[HSE12s] Al3Au2NiZrSc2, film, in (010) orientation,, ~12 Å thick ({10-10} of the parent hexagonal lattice), outermost Au replaced by Ag: workfunction = 3.75 eV
[LDA] VMo3Se7Te (Cm, no. 8), free-standing 2D crystal, 2-layer-thick film (remark: doubtful): workfunction = 5.57 eV
[HSE06] Ga2Nb2Ti (P4/mbm, no. 127), (100) facet, 13.6 Å thick layer: workfunction = 3.85 eV
[r2SCAN] Ga6LaCa2 (P6/mmm, no. 191), (10-10) facet, 12.7 Å thick layer: workfunction = 4.10 eV
[HSE06] Zn3CuSc3Si2 (P-62m, no. 189), (10-10) facet, 16.6 Å thick layer: workfunction = 3.44 eV
[r2SCAN-L] Al6GaAg2 (C2/m, no. 12), (100) facet, 12.7 Å thick layer: workfunction = 4.03 eV
[LDA] Al5CoIr4 (P4/mmm, no. 123), (101) facet, 11.6 Å thick layer (remark: doubtful): workfunction = 4.06 eV
[PBEsol] NbGe, film, in (001) orientation,, around 10 Å in thickness: workfunction = 4.14 eV